DFT results

When a Cl atom (in Cl2Ti; bonded to Ti, and to W of the surface; one of 2 alike) of reacted TiCl4 (split into Cl2Ti (on W) and 2 × Cl (on W)) on pristine W(110) (adsorbed at an areal density of 0.88/nm²) is calculated with r2SCAN+rVV10 (remark: other products may be lower), the bond length Cl-Ti is 2.33 Å, the bond length Cl-W (to the surface) is 2.59 Å and the height above the adsorbate-free surface's top heavy atom is 2.7 Å.
When a Cl atom (in Cl3Ti; bonded to Ti, and to 2 Hf of the surface) of reacted TiCl4 (split into Cl3Ti (on Hf and O) and Cl (on Hf)) on clean monoclinic HfO2(001) surface (adsorbed at an areal density of 0.95/nm²) is calculated with r2SCAN+rVV10 (remark: the surface is metastable, as it has a lower form; other products may be lower), the bond length Cl-Ti is 2.75 Å, the shortest bond length Cl-Hf (to the surface) is 2.67 Å, the longest bond length Cl-Hf (to the surface) is 2.69 Å and the height above the adsorbate-free surface's top heavy atom is 0.7 Å.
When a Cl atom (bonded to Ti, and to 3 Mo of the surface; one of 2 alike) of intact adsorbed TiCl4 on pristine Mo(110) (adsorbed at an areal density of 0.89/nm²) is calculated with r2SCAN+rVV10 (remark: partly dissociated, with a bond stretched by over 18%; at best metastable, as a reacted form is lower), the bond length Cl-Ti is 2.60 Å, the shortest bond length Cl-Mo (to the surface) is 2.53 Å, the longest bond length Cl-Mo (to the surface) is 2.75 Å and the height above the adsorbate-free surface's top heavy atom is 2.1 Å.